DFT results

| crystal | symmetry | case | functional | remark | result |
|---|---|---|---|---|---|
| O interstitial in 2:3:1 (In:Ga:Zn) amorphous In-Ga-Zn oxide | - | at a site where it rests at charge 0 as a peroxide ion, with O bonded to Ga at 1.91 Å, In at 2.13 Å, and O bonded to Zn at 2.05 Å, In at 2.25 Å, In at 2.62 Å | HISS | a learned potential made the glass; not checked against measurements, and a related check on crystals missed; one site in one model | transition level below conduction band (0/-2) 1.40 eV; transition level above valence band (0/-2) 2.04 eV |
| bare (111) face of platinum | - | inhibitor layer of (dimethylamino)trimethylsilane (bound by SiMe3(NMe2) → SiC5H14N* + ½ H2), 1.67 nm² slab cell, inhibitor loading 0.6 molecules/nm² | r2SCAN+rVV10 | - | mean length of the C-Pt bonds to the surface 2.06 Å; mean length of the N-Pt bonds to the surface 2.17 Å; mean Bader charge of a molecule's largest adsorbed fragment 0.22 e; change in the cell's dipole moment from the uninhibited surface (positive if its positive end points outward) 1.02 e Å |
| gaseous GaHEt2 | - | name: diethylhydridogallium | binary-encounter-Bethe (BEB) theory on Hartree-Fock orbitals with an ωB97M-V threshold | not checked against measurements | electron-impact ionization rate coefficient (Maxwellian electrons, kT = 2 eV) 3.6e-16 m³/s; electron-impact ionization rate coefficient (Maxwellian electrons, kT = 3 eV) 2.9e-15 m³/s; electron-impact ionization rate coefficient (Maxwellian electrons, kT = 5 eV) 1.9e-14 m³/s; electron-impact ionization rate coefficient (Maxwellian electrons, kT = 10 eV) 1e-13 m³/s |
| the gas-phase dissociative electron attachment e⁻ + Al(CH2tBu)Cl2 → Al(CH2tBu)Cl⁻ + Cl | - | - | ωB97M-V//ωB97X-D3(BJ) | not checked against measurements | thermochemical threshold energy at 0 K 3.54 eV |
| bare RuAl(110) | - | surface Ru atom (bonded to H, 6 Al and 4 Ru, and to 2 C of the adsorbate; 0.2 Å above the adsorbate-free surface's top heavy atom) beside intact adsorbed acetylacetone (enol), coverage 1.00 per nm² | r2SCAN on r2SCAN+rVV10 geometries | - | Bader charge of Ru (ground state) -1.41 e; Bader charge of Ru (with the core hole, counting its charge) -1.30 e |
| gas-phase reaction In(NH2)2(NMe2) → In(NH2)2 + NMe2 | - | - | a collision-limit estimate on ωB97M(2)//PBE0-D3(BJ) | not checked against measurements | log10 of an upper bound on the high-pressure rate constant in s⁻¹ (200 °C) -7.9; log10 of an upper bound on the high-pressure rate constant in s⁻¹ (300 °C) -3.1; log10 of an upper bound on the high-pressure rate constant in s⁻¹ (400 °C) 0.2 |
| bare (110) face of molybdenum | - | tetraisopropoxohafnium adsorbed, 1.54 nm² supercell, gas pressure 10 Pa | transition-state theory on r2SCAN+rVV10 | - | log10 of the equilibrium fractional coverage by the intact molecule, ignoring reactions (250 °C) 0.0 |
| diamond cubic Si | Fd-3m | Al on Si's site next to interstitial Co, charge 0, spin 1, about C3v symmetry, nucleus: Si with 4 Si at 2.35 to 2.36 Å, 4.53 Å from the atom with the most spin, mean of 3 alike | DD-PBE0 on HSE06 geometries | the isotropic part lacks core polarization | isotropic ²⁹Si hyperfine coupling a -3.80 MHz; axial ²⁹Si hyperfine coupling b (A∥ = a + 2b) -0.56 MHz |
| GaP | F-43m | slip by 1/2[1-10] on (111), in the shuffle set | DFT (r2SCAN) | not checked against measurements | unstable stacking fault energy (also relaxed sideways) 1470 mJ/m²; fraction of the slip at the energy's maximum (also relaxed sideways) 0.5 |
| the reaction SiH2N(CH3)2* → N(CH3)2* + SiH2* on Si-terminated NiSi2(111) | - | - | RPBE//rev-vdW-DF2 | - | activation barrier from the adsorbed reactant 0.30 eV |
| 2H-tungsten disulfide | - | Be substituting for W (Be_W), optimal growth conditions for doping, Be at -2.47 eV and W at -2.74 eV on a chemical-potential scale where the pure elements are 0 | r2SCAN+rVV10 with HSE06 band edges | an unsure finite-size correction; not checked against measurements | formation energy with Fermi level at valence band top (charge -3) 7.38 eV |
| regular O atom (as a self-trapping site) near the interface of SiO2 on Si3N4 | - | z = 1.7 Å into a-SiO2 (z = 0 at interface 2), bonding neighbors: 2 Si | hybrid DFT (HSE06) | one site in one model | net spin moment (charge state 0) 0.00 μB |
| decomposition of Si2H6* into 2 SiH3* over the Ru/Si-terminated (110) surface of RuSi in the CsCl structure | - | - | harmonic transition-state theory on r2SCAN+rVV10//rev-vdW-DF2 | the same calculation in rev-vdW-DF2 missed its lab check on barriers; it probably has a faster way to split | log10 of the backward rate constant in s⁻¹ (300 °C, per site at unit coverages) 4.9; log10 of the reaction probability per collision from the gas (300 °C) 0.0 |
| free-standing Hf0.5Zr0.5O2 slab (parent phase: tetragonal P42/nmc, orientation: (112), cation layers: 8) | - | alternating Hf/Zr planes, NH replacing O at a coverage of 3 per 37 Å² per side, indexed to a 3.6 × 3.6 × 5.2 Å cell | one-shot HSE06 on r2SCAN+rVV10 orbitals and geometries | not checked against measurements; rough, as the bare film leaves this phase | energy change from the bare film (per O replaced by NH, taking up NH3 and giving off H2O, negative if favorable) 0.955 eV |
| single Ru atom on suspended single-layer 1H-WS2 with one V_S in the top face | - | - | rev-vdW-DF2 on r2SCAN+rVV10 geometries | not checked against measurements | barrier to pass through the sheet from where it lands (from above) 4.66 eV; barrier to pass through the sheet from where it lands (from below) 2.60 eV |
| O-site F in TiN(111)/o-phase Hf0.5Zr0.5O2/TiN(111) | - | in Hf0.5Zr0.5O2 (orthorhombic), d = 8.6 Å from the outer electrode plane at interface 2, bonded neighbors 2 Hf + 1 Zr, 6.3x10^13 cm^-2 | LAK | one site in one model; far spins add noise; not checked against measurements | formation energy at the electrode's Fermi level (against F2 molecules and O2 molecules) 0.79 eV |
| gaseous Ir(cod)Cp | - | cod: 1,5-cyclooctadiene | PBE0-D3(BJ) | - | dipole moment 0.90 D; HOMO energy -5.67 eV; calculated HOMO-LUMO gap 5.48 eV; zero-point energy 703.4 kJ/mol; standard entropy at 298 K 456 J/(mol K) |
| the reaction Ni(Me-amd)* + O* → Ni(CH3NC(CH3)NCH2)* + OH* on Ni(111) | - | Me-amd: N,N'-dimethylacetamidinate | RPBE//rev-vdW-DF2 | - | activation barrier from the separately adsorbed reactants 1.38 eV |
| substitutional La_Hf in the TiN(001)-electrode/a-HfO2/TiN(001)-electrode stack | - | interface 2, a-HfO2 side, 8.5 Å from the electrode's surface plane, site bonded to 6 O, 8.6×10¹³ /cm² | hybrid DFT (HSE06) | one site in one model; a hybrid's energy for a metal is a doubtful reference; not checked against measurements | formation energy at the electrode's Fermi level (against double hcp La and hcp Hf) -0.74 eV |
| reaction of the F⁻ anion with Si(OH)2F–OSi(OH)3 (model compound for SiO2) that cleaves the Si–O linkage in water | - | associative attack at 1 molar etchant, with 3 more water molecules included explicitly | ωB97M-V/C-PCM//B3LYP-D4 | this method missed its lab check | Gibbs energy barrier at 25 °C (largest rise from the reactants or any minimum reached first) 60.6 kJ/mol; log10 of the Eyring rate per bond in s⁻¹ (25 °C, 1 mol/L of etchant) 2.2 |
| dissociative electron ionisation of isolated Mg(NH2) (products: Mg⁺, NH2, 2 e⁻) | - | - | PBE0-D3(BJ)//ωB97X-D3(BJ) | not checked against measurements | thermochemical threshold energy at 0 K 9.48 eV |
| a-In–Ga–Zn–O with cation ratio In:Ga:Zn = 4:1:1 | - | O atom (bonded to 2 In, 1 Ga and 1 Zn; 3.48 Å from the defect) at interstitial H (charge -1; as a hydroxyl; nearest metals Zn at 2.2 Å, In at 2.4 Å, In at 2.6 Å, Ga at 2.7 Å and Zn at 3.2 Å) | HSE06 on r2SCAN geometries | such values missed their lab check; a learned potential made the glass; the structure isn't a minimum in HSE06; metals trap two of the electrons, and in HSE06 such forms are almost never as stable as charge +1; includes a lasting rearrangement of the glass | quadrupole coupling C_Q of ¹⁷O -3.24 MHz |
| Si0.5Ge0.5(100)-(2×1), with one Cl on each dimer atom versus amorphous SiO2 with 4.1 OH per nm² | - | initial uptake of PCl3 with no inhibitor, precursor supplied at 10 Pa | transition-state theory on rev-vdW-DF2//r2SCAN+rVV10 (no better than guessing on published processes) | this method missed its lab check on sticking probabilities; first steps on ideal surfaces, not a film's selectivity; one patch of a glass that a learned potential made; the limits are for a further step that takes 1 s or no time; the slab has a lower form; this approach missed its lab check on selectivity | lower limit of log10 of the uptake rate on Cl-terminated SiGe over that on SiO2 (400 °C) -13.0; lower limit of log10 of the uptake rate on Cl-terminated SiGe over that on SiO2 (500 °C) -13.0; lower limit of log10 of the uptake rate on Cl-terminated SiGe over that on SiO2 (600 °C) -13.1; upper limit of log10 of the uptake rate on Cl-terminated SiGe over that on SiO2 (400 °C) -6.2; upper limit of log10 of the uptake rate on Cl-terminated SiGe over that on SiO2 (500 °C) -5.5; upper limit of log10 of the uptake rate on Cl-terminated SiGe over that on SiO2 (600 °C) -4.9 |
| the aqueous conversion of [Ni(C2H5O7P2)(H2O)4]⁻ (octahedral, triplet, ligand bound by 2 phosphoryl O, protonated at alcohol O and phosphoryl O) to [Ni(C2H5O7P2)(H2O)3]⁻ (octahedral, triplet, ligand bound by 3 phosphoryl O, protonated at alcohol O and phosphoryl O) | - | balanced by liquid water; ligand, in any protonation state: 1-hydroxyethane-1,1-diphosphonate | r2SCAN-D4/SMD//B3LYP-D4 with no outer waters | not checked against measurements | standard Gibbs energy change at 25 °C 8.7 kJ/mol |